First-principles data

r²SCAN+rVV10 run on bare β-Si3N4 (10-10) surface, surface Si atom (bonded to 3 N, and to Cl of the adsorbate; 0.3 Å above the adsorbate-free surface's top heavy atom; one of 2 alike) beside intact adsorbed BCl3, surface coverage 0.76 nm⁻² (remark: at best metastable, as a reacted form is lower; a bond of the surface opens) finished: Si-N bond length (min) = 1.64 Å, largest bond length d(Si–N) = 1.78 Å, r(Si_surf–Cl_ads) = 2.20 Å